First-principles data

Crystal	Theory	Remark	0 K dissociation energy [eV]
the gas-phase dissociation CdI2⁺ → CdI⁺ + I	ωB97M-V//ωB97X-D3(BJ)	not checked against measurements	1.47
the gas-phase dissociation MoCl2(PMe3)2⁺ → MoCl2(PMe3)⁺ + PMe3	ωB97M-V//ωB97X-D3(BJ)	not checked against measurements; a ground state's spin is unsure	2.37